Calculated properties

Compound	Space group	Case	Method	Result
Hg<sub>3</sub>S<sub>2</sub>Se	#160	-	Stillinger-Weber (force field)	G<sub>VRH</sub> 22.21 GPa; Hill-averaged Young's modulus 59.55 GPa; single-crystal elastic constant C11 94.01 GPa; single-crystal elastic constant C12 49.07 GPa; single-crystal elastic constant C13 44.29 GPa; single-crystal elastic constant C33 97.94 GPa
Pt<sub>5</sub>S<sub>8</sub>Se<sub>2</sub>	#164	-	LDA	calculated VBM–CBM gap 0.43 eV
Co11Si5	Pm-3m	-	PBEsol+DMFT	largest persistent d-electron local moment in the paramagnet 1.566 μ_B; largest equal-time local magnetic moment of any d shell 1.819 μ_B
SrLaGaO4	I4mm	-	r2SCAN	formation energy per atom -2.99 eV atom⁻¹
W<sub>6</sub>PtAl	#123	-	r2SCAN	calculated VBM–CBM gap 0.00 eV
MgZn<sub>3</sub>Hg<sub>2</sub>Te<sub>6</sub>	#5	+1.6% biaxial strain in the (001) plane	revM11	calculated VBM–CBM gap 5.47 eV
Al6N5As	R3	+1% biaxial strain in the (0001) plane	rSCAN	hole effective mass (harmonic mean over directions) 0.835 mₑ
NpCuPO	#129	-	PBEsol	formation energy per atom -1.50 eV atom⁻¹